Zn-site Cu (Cu_Zn) (site 3 of 3) in MgZn3Se3Te in R3m, #160 (site fraction 1/12) was studied in DD-RSH-CAM, where its calculated energy of the lowest unoccupied state relative to the highest occupied state equals 0.000 eV.
Within HSE06, Si-site Re (Re_Si) in Ta2Si in I4/mcm, #140 (site fraction 1/8) is found to have an average DOS within approximately ±0.4 eV of the Fermi level of 0.470 states/eV per atom.
A neutral Ir-on-Si antisite defect (Ir_Si) (site 2 of 2) in SrCaIr2Si2 in P4mm, #99 (24-atom cell, chemical potentials of the pure elements) was studied in SevenNet-0 (machine-learned potential), where its defect formation energy equals 2.02 eV.
Within LDA, the (010) surface of Ca2AlSi in Amm2 (15.5 Å film) is found to have a WF of 3.26 eV.
Within PBEsol, the (110) face of Pt5Au in P4/mmm, #123 (5.9 Å slab) is found to have a surface formation energy of 2.08 J m-2.
Within optB88-vdW, W substituting for Ta (site 2 of 2) in TaSi2C3 in Cm (1 in 6) (remark: doubtful: it includes the strain energy of another functional's geometry) is found to have a substitution energy of 1.07 eV.
Within r2SCAN+rVV10, a neutral Fe-on-La antisite defect (Fe_La) in LaFeO3 in Imma, #74 (40-atom cell, chemical potentials of the pure elements) (remark: doubtful: it includes the strain energy of another functional's geometry) is found to have a defect formation energy of 7.77 eV.
Within r2SCAN, the (110) surface of Y5RhPd4 in P4/mmm (9.8 Å film) is found to have a mean nearest-neighbour distance of 2.863 angstrom, a separation of the film's two opposite outermost atomic planes of 7.492 angstrom and a closest atom–atom distance of 2.747 angstrom.
Within PBEsol, Mg-site Na (Na_Mg) in geikielite (MgTiO3) (site fraction 1/8) is found to have a substitution energy of 4.41 eV.
Within r2SCAN, Zn-site Al (Al_Zn) (site 2 of 3) in CaSc2Zn9 in C2/m, #12 (site fraction 1/27) is found to have an average DOS within approximately ±0.4 eV of the Fermi level of 0.514 states/eV per atom.
Within PBEsol, the (10-11) face of Na2ThAs2 in P-3m1, #164 (6.9 Å slab) is found to have an electron affinity (EA) of 2.64 eV.
Within r2SCAN+D3(BJ)-ATM, the (100) face of NaAlSe2 in I4/mcm, #140 (3.8 Å slab) is found to have a surface formation energy of 0.28 J m-2.